C₂H₁₄CuF₈N₂O₄V₂ [P1̄] by r²SCAN+U+rVV10 → C44 12.2 GPa, C55 11.5 GPa, C66 27.5 GPa, C14 -1.5 GPa, C15 -0.6 GPa, C16 -5.0 GPa
TiFe2Pt9 [P4/mmm] by DFT (r2SCAN) → C11 357 GPa, C12 200 GPa, C13 201 GPa, C33 353 GPa, C44 124 GPa, C66 126 GPa
C₆H₆ClN₅ [P2₁] by r²SCAN+rVV10 → C11 24.3 GPa, C12 18.7 GPa, C13 19.6 GPa, C22 32.3 GPa, C23 11.8 GPa, C33 23.0 GPa
Y₄C₂Te [Cmcm] by DFT (r2SCAN) → C44 53.1 GPa, C55 66.8 GPa, C66 67.6 GPa
Pt2NiIn [I4/mmm] by DFT (r2SCAN) → C11 253 GPa, C12 161 GPa, C13 166 GPa, C33 260 GPa, C44 72.2 GPa, C66 97.9 GPa
KBaB₅O₉ [P2₁/c] by DFT (r2SCAN) → C44 12.9 GPa, C55 31.3 GPa, C66 27.4 GPa, C15 -8.6 GPa, C25 -3.2 GPa, C35 -10.3 GPa
AlTiW₂O₈ [P1̄] by r²SCAN+U → C44 130 GPa, C55 132 GPa, C66 73.5 GPa, C14 -3.5 GPa, C15 27.6 GPa, C16 -14.7 GPa
Sc₂S₃ (scandium sesquisulfide) [C2/m] by DFT (r2SCAN) → C44 41.4 GPa, C55 42.0 GPa, C66 45.0 GPa, C15 -3.9 GPa, C25 6.2 GPa, C35 0.6 GPa
Sc₃Hf [Imm2] by DFT (r2SCAN) → C44 43.4 GPa, C55 42.4 GPa, C66 44.9 GPa
Zn₅Ga₂Al₄ [C2/m] by DFT (r2SCAN) → C11 72.5 GPa, C12 59.7 GPa, C13 50.0 GPa, C22 131 GPa, C23 57.5 GPa, C33 116 GPa
Sr2ZnO3 [Immm] by DFT (r2SCAN) → C44 88.0 GPa, C55 37.2 GPa, C66 44.1 GPa
CuInHfSe₃ [P2₁/m] by DFT (r2SCAN) → C46 2.9 GPa
GdNi4B [P6/mmm] by DFT (r2SCAN) → C11 279 GPa, C12 108 GPa, C13 114 GPa, C33 314 GPa, C44 74.0 GPa
Mg2TeS4 [Fdd2] by DFT (r2SCAN) → C11 73.2 GPa, C12 13.0 GPa, C13 44.2 GPa, C22 75.3 GPa, C23 50.2 GPa, C33 93.3 GPa
YCo₂Si [Cmcm] by DFT (r2SCAN) → C44 67.7 GPa, C55 94.0 GPa, C66 67.9 GPa
KPr(SeO₄)₂ [P2₁/c] by DFT (r2SCAN) → C11 48.1 GPa, C12 24.0 GPa, C13 28.3 GPa, C22 98.2 GPa, C23 21.3 GPa, C33 96.9 GPa
TaW₃B₄ [Pmm2] by DFT (r2SCAN) → C11 588 GPa, C12 223 GPa, C13 233 GPa, C22 561 GPa, C23 235 GPa, C33 564 GPa
Er₃NiGaS₇ [P6₃] by DFT (r2SCAN) → C11 120 GPa, C12 37.8 GPa, C13 47.6 GPa, C33 123 GPa, C44 42.0 GPa
La₅Cu₂Zn [I4/mcm] by DFT (r2SCAN) → C11 61.2 GPa, C12 35.6 GPa, C13 29.9 GPa, C33 46.8 GPa, C44 17.1 GPa, C66 13.6 GPa
SrAg₂Zn [Pnma] by DFT (r2SCAN) (remark: elastically unstable) → C11 75.4 GPa, C12 43.1 GPa, C13 40.4 GPa, C22 97.9 GPa, C23 40.4 GPa, C33 63.9 GPa
CaMnNiAs₂ [I4̄m2] by DFT (r2SCAN) → C11 135 GPa, C12 38.3 GPa, C13 49.8 GPa, C33 50.4 GPa, C44 21.7 GPa, C66 30.6 GPa
Ag₄Au [C2/m] by DFT (r2SCAN) → C11 171 GPa, C12 75.2 GPa, C13 89.9 GPa, C22 164 GPa, C23 95.2 GPa, C33 156 GPa
Ta₂CP [P6₃/mmc] by DFT (r2SCAN) → C11 405 GPa, C12 129 GPa, C13 191 GPa, C33 450 GPa, C44 210 GPa
Mg₂Pd₂In₃ [C2/m] by DFT (r2SCAN) → C44 41.3 GPa, C55 32.9 GPa, C66 21.3 GPa, C15 -4.1 GPa, C25 2.1 GPa, C35 22.0 GPa
Fe3(HPO4)4·4H2O [P21/c] by r²SCAN+U → C44 27.7 GPa, C55 39.8 GPa, C66 31.3 GPa, C15 -2.2 GPa, C25 3.0 GPa, C35 4.1 GPa
V₆MoRh [Cmmm] by DFT (r2SCAN) → C11 389 GPa, C12 141 GPa, C13 140 GPa, C22 301 GPa, C23 222 GPa, C33 309 GPa
BaIrIn [C2/m] by DFT (r2SCAN) → C46 6.2 GPa
C₁₁H₁₈N₄S₃ [P2₁] by r²SCAN+rVV10 → C46 -0.1 GPa
La2Ir4CuSn3 [P-4m2] by DFT (r2SCAN) → C11 181 GPa, C12 103 GPa, C13 120 GPa, C33 192 GPa, C44 30.5 GPa, C66 40.7 GPa
Ir2Ga [C2/m] by DFT (r2SCAN) → C46 10.5 GPa
Cd₅(BO₃)₃F [Cm] by DFT (r2SCAN) → C11 177 GPa, C12 79.9 GPa, C13 103 GPa, C22 148 GPa, C23 84.7 GPa, C33 162 GPa
Hf3N [R-3c] by DFT (r2SCAN) → C11 270 GPa, C12 110 GPa, C13 101 GPa, C33 277 GPa, C44 97.5 GPa, C14 -10.6 GPa